Relaxed structures from a DFT study of these cases:
- Nb in place of one Si atom in the top plane of the Ni/Si-terminated NiSi(010) surface; axes b < a < c
- Nb in place of one Si atom 3.3 Å below the Ni/Si-terminated NiSi(010) surface; axes b < a < c
- Nb in place of one Si atom 5.0 Å below the Ni/Si-terminated NiSi(010) surface; axes b < a < c

They can include metastable forms, forms that only their symmetry keeps from distorting, and reference structures, such as a clean host or a free molecule. Many lattices were held, and may come from another functional. Learned potentials proposed many of the starting structures, and made any amorphous part.

A slab (1 Nb, 28 Ni and 27 Si atoms), relaxed in rev-vdW-DF2 with the first 16 atoms held:
56
Lattice="7.6088 0 0 -0.6272 7.5829 0 0 0 23.6" pbc="T T F"
Ni 6.301 1.15 5.5
Ni 0.941 2.583 5.5
Si 3.208 2.787 5.5
Si 6.317 3.427 5.5
Ni 2.183 4.942 5.5
Ni 4.431 6.374 5.5
Si 6.699 6.578 5.5
Si 2.199 7.218 5.5
Si 4.782 0.365 7.181
Si 0.283 1.005 7.181
Ni 2.55 1.209 7.181
Ni 4.799 2.641 7.181
Si 0.664 4.156 7.181
Si 3.774 4.796 7.181
Ni 6.041 5 7.181
Ni 0.681 6.433 7.181
Si 3.194 2.794 8.83
Si 6.323 3.409 8.831
Si 6.697 6.582 8.845
Si 2.197 7.203 8.844
Ni 6.296 1.136 8.866
Ni 0.93 2.572 8.86
Ni 2.166 4.931 8.889
Ni 4.427 6.364 8.861
Si 4.771 0.364 10.52
Si 0.286 1.01 10.533
Ni 2.558 1.224 10.509
Ni 4.798 2.64 10.508
Si 0.637 4.138 10.538
Si 3.788 4.768 10.516
Ni 6.044 4.991 10.509
Ni 0.674 6.439 10.552
Ni 2.185 4.92 12.129
Ni 6.28 1.145 12.189
Ni 0.927 2.566 12.22
Si 3.21 2.776 12.225
Si 6.291 3.41 12.202
Ni 4.405 6.368 12.193
Si 6.638 6.604 12.157
Si 2.265 7.24 12.166
Ni 0.711 6.421 13.642
Ni 6.016 5.043 13.82
Si 4.802 0.399 13.947
Si 0.275 0.947 13.89
Ni 2.563 1.177 13.892
Ni 4.809 2.679 13.915
Si 0.584 4.163 13.872
Si 3.742 4.799 13.864
Ni 0.872 2.549 15.42
Ni 2.071 4.912 15.389
Ni 4.413 6.347 15.402
Ni 6.352 1.093 15.47
Si 3.126 2.894 15.452
Si 2.153 7.13 15.581
Si 6.371 3.577 15.667
Nb 7.044 6.433 15.701

A slab (1 Nb, 28 Ni and 27 Si atoms), relaxed in rev-vdW-DF2 with the first 16 atoms held:
56
Lattice="7.6088 0 0 -0.6272 7.5829 0 0 0 23.6" pbc="T T F"
Ni 6.301 1.15 5.5
Ni 0.941 2.583 5.5
Si 3.208 2.787 5.5
Si 6.317 3.427 5.5
Ni 2.183 4.942 5.5
Ni 4.431 6.374 5.5
Si 6.699 6.578 5.5
Si 2.199 7.218 5.5
Si 4.782 0.365 7.181
Si 0.283 1.005 7.181
Ni 2.55 1.209 7.181
Ni 4.799 2.641 7.181
Si 0.664 4.156 7.181
Si 3.774 4.796 7.181
Ni 6.041 5 7.181
Ni 0.681 6.433 7.181
Si 3.187 2.803 8.819
Si 6.327 3.419 8.842
Si 6.688 6.571 8.845
Si 2.194 7.202 8.84
Ni 6.297 1.139 8.859
Ni 0.932 2.581 8.856
Ni 2.166 4.93 8.876
Ni 4.419 6.356 8.873
Si 4.752 0.369 10.502
Si 0.295 1.021 10.52
Ni 2.559 1.227 10.506
Ni 4.782 2.638 10.481
Ni 6.039 4.987 10.532
Ni 0.684 6.444 10.541
Si 0.694 4.153 10.569
Si 3.754 4.775 10.561
Si 6.319 3.354 12.13
Si 6.636 6.631 12.118
Ni 6.269 1.134 12.16
Ni 0.935 2.549 12.233
Si 3.2 2.805 12.215
Ni 4.388 6.389 12.176
Si 2.233 7.271 12.212
Ni 2.212 4.942 12.258
Ni 6.018 5.002 13.619
Ni 0.655 6.425 13.633
Si 4.781 0.486 13.846
Si 0.244 0.896 13.935
Ni 2.573 1.221 13.949
Ni 4.749 2.79 13.889
Si 0.563 4.172 13.86
Si 3.856 5.229 14.195
Si 3.021 3.088 15.31
Ni 6.196 1.232 15.417
Ni 0.84 2.523 15.377
Ni 1.948 5.09 15.408
Si 6.344 3.62 15.626
Nb 6.401 6.377 15.593
Ni 3.684 6.976 15.677
Si 1.273 7.334 15.748

A slab (1 Nb, 28 Ni and 27 Si atoms), relaxed in rev-vdW-DF2 with the first 16 atoms held:
56
Lattice="7.6088 0 0 -0.6272 7.5829 0 0 0 23.6" pbc="T T F"
Ni 6.301 1.15 5.5
Ni 0.941 2.583 5.5
Si 3.208 2.787 5.5
Si 6.317 3.427 5.5
Ni 2.183 4.942 5.5
Ni 4.431 6.374 5.5
Si 6.699 6.578 5.5
Si 2.199 7.218 5.5
Si 4.782 0.365 7.181
Si 0.283 1.005 7.181
Ni 2.55 1.209 7.181
Ni 4.799 2.641 7.181
Si 0.664 4.156 7.181
Si 3.774 4.796 7.181
Ni 6.041 5 7.181
Ni 0.681 6.433 7.181
Ni 0.941 2.586 8.848
Si 6.691 6.56 8.844
Si 2.21 7.202 8.826
Ni 6.278 1.127 8.889
Si 3.213 2.806 8.853
Si 6.299 3.401 8.853
Ni 2.183 4.933 8.869
Ni 4.417 6.36 8.867
Si 0.35 0.951 10.433
Ni 2.567 1.219 10.491
Si 0.645 4.168 10.518
Ni 6.022 4.992 10.52
Ni 0.717 6.428 10.528
Si 4.736 0.336 10.559
Ni 4.755 2.652 10.585
Si 3.758 4.826 10.574
Ni 6.353 1.152 11.976
Ni 0.9 2.566 12.09
Si 6.248 3.408 12.242
Si 6.655 6.606 12.158
Si 3.145 2.769 12.284
Ni 2.2 4.946 12.255
Ni 4.383 6.411 12.278
Si 2.199 7.268 12.259
Si 0.569 4.13 13.71
Ni 6.116 5.067 13.844
Ni 0.594 6.465 13.841
Si 0.013 0.989 13.876
Ni 2.239 1.238 13.882
Nb 4.807 1.435 13.921
Si 3.846 4.741 13.971
Ni 4.635 6.72 14.855
Si 2.494 7.081 15.019
Ni 1.95 4.872 15.338
Ni 0.785 2.618 15.409
Ni 5.228 3.345 15.351
Si 3.045 2.793 15.454
Si 6.759 6.647 15.735
Ni 6.454 1.14 15.773
Si 7.195 4.349 16.12

A slab (1 Nb, 28 Ni and 27 Si atoms), relaxed in rev-vdW-DF2 with the first 16 atoms held:
56
Lattice="7.6088 0 0 -0.6272 7.5829 0 0 0 23.6" pbc="T T F"
Ni 6.301 1.15 5.5
Ni 0.941 2.583 5.5
Si 3.208 2.787 5.5
Si 6.317 3.427 5.5
Ni 2.183 4.942 5.5
Ni 4.431 6.374 5.5
Si 6.699 6.578 5.5
Si 2.199 7.218 5.5
Si 4.782 0.365 7.181
Si 0.283 1.005 7.181
Ni 2.55 1.209 7.181
Ni 4.799 2.641 7.181
Si 0.664 4.156 7.181
Si 3.774 4.796 7.181
Ni 6.041 5 7.181
Ni 0.681 6.433 7.181
Si 3.196 2.796 8.832
Si 6.324 3.414 8.835
Si 2.199 7.198 8.834
Ni 6.295 1.14 8.866
Ni 0.929 2.574 8.866
Ni 2.167 4.926 8.877
Ni 4.428 6.362 8.866
Si 6.703 6.581 8.854
Si 4.771 0.366 10.519
Si 0.271 1.017 10.544
Ni 2.55 1.217 10.489
Ni 4.794 2.635 10.513
Si 0.642 4.152 10.548
Si 3.783 4.755 10.509
Ni 6.049 4.986 10.514
Ni 0.691 6.46 10.559
Ni 2.184 4.949 12.137
Ni 6.251 1.118 12.201
Ni 0.931 2.577 12.215
Si 3.205 2.704 12.232
Si 6.309 3.38 12.219
Ni 4.416 6.36 12.159
Si 6.661 6.619 12.169
Si 2.271 7.301 12.217
Si 3.864 4.682 13.686
Ni 0.708 6.464 13.734
Ni 6.101 5.053 13.755
Si 0.242 0.981 13.866
Ni 4.764 2.538 13.929
Si 0.704 4.197 13.901
Ni 2.533 1.216 13.976
Nb 3.871 7.273 14.501
Ni 2.333 5.187 15.27
Ni 6.255 1.159 15.383
Ni 0.97 2.551 15.421
Si 3.206 3.025 15.577
Si 6.463 3.427 15.554
Si 6.457 6.605 15.565
Ni 4.764 4.853 15.807
Si 1.317 7.303 15.809

A slab (1 Nb, 28 Ni and 27 Si atoms), relaxed in rev-vdW-DF2 with the first 16 atoms held:
56
Lattice="7.6088 0 0 -0.6272 7.5829 0 0 0 23.6" pbc="T T F"
Ni 6.301 1.15 5.5
Ni 0.941 2.583 5.5
Si 3.208 2.787 5.5
Si 6.317 3.427 5.5
Ni 2.183 4.942 5.5
Ni 4.431 6.374 5.5
Si 6.699 6.578 5.5
Si 2.199 7.218 5.5
Si 4.782 0.365 7.181
Si 0.283 1.005 7.181
Ni 2.55 1.209 7.181
Ni 4.799 2.641 7.181
Si 0.664 4.156 7.181
Si 3.774 4.796 7.181
Ni 6.041 5 7.181
Ni 0.681 6.433 7.181
Si 3.193 2.781 8.832
Si 6.331 3.404 8.823
Ni 6.292 1.136 8.882
Ni 0.937 2.567 8.851
Ni 2.161 4.935 8.858
Ni 4.421 6.373 8.9
Si 6.705 6.585 8.852
Si 2.184 7.216 8.852
Si 4.734 0.401 10.524
Si 0.321 1.001 10.513
Ni 2.561 1.231 10.545
Ni 4.79 2.655 10.523
Si 0.633 4.146 10.515
Si 3.758 4.711 10.472
Ni 6.058 4.976 10.482
Ni 0.691 6.456 10.561
Ni 4.413 6.303 11.974
Ni 6.317 1.178 12.106
Ni 2.14 4.93 12.122
Ni 0.942 2.585 12.206
Si 6.297 3.423 12.213
Si 6.677 6.624 12.199
Si 3.219 2.758 12.304
Si 2.249 7.241 12.302
Ni 5.988 5.092 13.744
Si 0.566 4.211 13.824
Si 3.66 4.975 13.819
Si 0.241 1.03 13.911
Ni 4.843 2.61 13.92
Ni 2.609 1.165 14.024
Ni 0.601 6.479 13.974
Nb 5.191 0.001 14.149
Ni 0.927 2.63 15.366
Si 2.485 6.948 15.4
Si 3.232 2.936 15.54
Ni 2.008 4.836 15.468
Ni 6.503 1.216 15.739
Si 6.406 3.51 15.663
Si 6.441 6.471 15.667
Ni 4.639 4.909 15.844

A slab (1 Nb, 28 Ni and 27 Si atoms), relaxed in rev-vdW-DF2 with the first 16 atoms held:
56
Lattice="7.6088 0 0 -0.6272 7.5829 0 0 0 23.6" pbc="T T F"
Ni 6.301 1.15 5.5
Ni 0.941 2.583 5.5
Si 3.208 2.787 5.5
Si 6.317 3.427 5.5
Ni 2.183 4.942 5.5
Ni 4.431 6.374 5.5
Si 6.699 6.578 5.5
Si 2.199 7.218 5.5
Si 4.782 0.365 7.181
Si 0.283 1.005 7.181
Ni 2.55 1.209 7.181
Ni 4.799 2.641 7.181
Si 0.664 4.156 7.181
Si 3.774 4.796 7.181
Ni 6.041 5 7.181
Ni 0.681 6.433 7.181
Ni 6.295 1.123 8.849
Si 3.185 2.802 8.837
Si 6.376 3.42 8.791
Si 6.676 6.582 8.832
Si 2.19 7.196 8.834
Ni 0.931 2.572 8.871
Ni 2.169 4.935 8.863
Ni 4.399 6.362 8.916
Ni 4.872 2.673 10.371
Si 0.241 0.99 10.55
Ni 2.506 1.207 10.461
Ni 6.063 5 10.494
Ni 0.653 6.434 10.528
Si 4.705 0.397 10.564
Si 0.716 4.144 10.579
Si 3.768 4.752 10.569
Ni 6.181 1.179 12.207
Ni 0.967 2.511 12.191
Si 6.308 3.439 12.191
Ni 2.234 4.939 12.242
Si 6.631 6.612 12.178
Si 2.127 7.278 12.227
Ni 4.359 6.425 12.262
Nb 3.612 2.573 12.511
Si 0.629 4.118 13.774
Ni 6.094 5.07 13.827
Si 0.119 0.954 13.919
Ni 0.601 6.401 13.866
Ni 2.343 1.062 14.02
Si 3.84 4.724 13.951
Si 4.743 0.622 14.061
Ni 5.447 2.78 14.453
Ni 4.37 6.392 15.33
Ni 0.899 2.551 15.384
Si 3.258 2.755 15.359
Ni 2.084 4.801 15.415
Si 2.225 7.035 15.491
Ni 6.419 0.902 15.693
Si 6.692 6.388 15.709
Si 6.83 3.933 15.942

A slab (1 Nb, 28 Ni and 27 Si atoms), relaxed in rev-vdW-DF2 with the first 16 atoms held:
56
Lattice="7.6088 0 0 -0.6272 7.5829 0 0 0 23.6" pbc="T T F"
Ni 6.301 1.15 5.5
Ni 0.941 2.583 5.5
Si 3.208 2.787 5.5
Si 6.317 3.427 5.5
Ni 2.183 4.942 5.5
Ni 4.431 6.374 5.5
Si 6.699 6.578 5.5
Si 2.199 7.218 5.5
Si 4.782 0.365 7.181
Si 0.283 1.005 7.181
Ni 2.55 1.209 7.181
Ni 4.799 2.641 7.181
Si 0.664 4.156 7.181
Si 3.774 4.796 7.181
Ni 6.041 5 7.181
Ni 0.681 6.433 7.181
Si 3.18 2.813 8.826
Si 6.374 3.409 8.794
Si 6.694 6.577 8.85
Si 2.18 7.204 8.846
Ni 6.3 1.119 8.863
Ni 0.934 2.568 8.854
Ni 2.161 4.938 8.87
Ni 4.405 6.359 8.889
Ni 4.842 2.656 10.371
Si 4.706 0.367 10.549
Si 0.284 0.991 10.545
Ni 2.541 1.241 10.483
Ni 6.06 4.981 10.471
Si 0.695 4.125 10.581
Si 3.765 4.765 10.563
Ni 0.671 6.437 10.565
Ni 6.194 1.163 12.13
Ni 1.009 2.507 12.232
Si 6.336 3.415 12.181
Ni 2.19 4.978 12.224
Si 6.568 6.583 12.159
Ni 4.329 6.414 12.267
Si 2.143 7.359 12.283
Nb 3.618 2.683 12.568
Si 0.662 4.134 13.784
Ni 0.542 6.429 13.755
Si 0.151 0.963 13.911
Ni 5.988 4.916 13.886
Si 4.785 0.814 13.997
Si 3.676 4.872 13.996
Ni 2.438 1.072 14.139
Ni 4.303 2.901 15.097
Ni 4.352 6.555 15.229
Ni 0.823 2.551 15.413
Si 2.114 6.63 15.488
Ni 6.299 1.133 15.622
Si 6.596 6.616 15.62
Si 6.381 3.447 15.813
Ni 0.519 4.994 15.91
Si 2.538 3.862 16.087

A slab (1 Nb, 28 Ni and 27 Si atoms), relaxed in rev-vdW-DF2 with the first 16 atoms held:
56
Lattice="7.6088 0 0 -0.6272 7.5829 0 0 0 23.6" pbc="T T F"
Ni 6.301 1.15 5.5
Ni 0.941 2.583 5.5
Si 3.208 2.787 5.5
Si 6.317 3.427 5.5
Ni 2.183 4.942 5.5
Ni 4.431 6.374 5.5
Si 6.699 6.578 5.5
Si 2.199 7.218 5.5
Si 4.782 0.365 7.181
Si 0.283 1.005 7.181
Ni 2.55 1.209 7.181
Ni 4.799 2.641 7.181
Si 0.664 4.156 7.181
Si 3.774 4.796 7.181
Ni 6.041 5 7.181
Ni 0.681 6.433 7.181
Ni 0.928 2.5 8.752
Ni 2.179 5.005 8.825
Ni 6.285 1.126 8.897
Si 3.181 2.831 8.87
Si 6.321 3.425 8.861
Ni 4.424 6.389 8.905
Si 6.708 6.538 8.894
Si 2.197 7.273 8.884
Si 4.757 0.408 10.571
Si 0.261 1.004 10.587
Ni 2.511 1.316 10.581
Ni 4.757 2.691 10.605
Si 3.691 4.83 10.588
Ni 6.055 4.947 10.59
Ni 0.722 6.455 10.58
Nb 0.82 3.899 10.707
Ni 4.438 6.411 12.24
Ni 6.267 1.094 12.277
Si 3.095 2.84 12.314
Si 6.289 3.413 12.342
Si 6.714 6.534 12.253
Si 2.206 7.331 12.282
Ni 2.239 5.097 12.365
Ni 0.857 2.349 12.557
Ni 4.745 2.644 13.918
Si 0.65 4.195 13.919
Si 4.801 0.342 14.007
Si 3.817 4.866 14.011
Ni 6.047 5.03 14.014
Ni 0.672 6.443 13.981
Si 0.201 0.841 14.103
Ni 2.563 1.14 14.065
Ni 0.889 2.552 15.412
Si 6.362 3.359 15.548
Ni 2.143 4.913 15.505
Ni 6.221 1.088 15.624
Si 3.134 2.867 15.556
Ni 4.416 6.359 15.624
Si 2.284 7.157 15.681
Si 6.694 6.578 15.77
